Formula; Symmetry; Method; Field gradient Vzz (Ca) [×10²¹ V/m²]; Field gradient's asymmetry (Ca); Quadrupole coupling size (Ca) [MHz]; Highest NQR line (Ca) [MHz]
monoclinic CaC8O4F4·4H2O; No. 11; r²SCAN+rVV10; 1.81; 0.63; 1.79; 0.367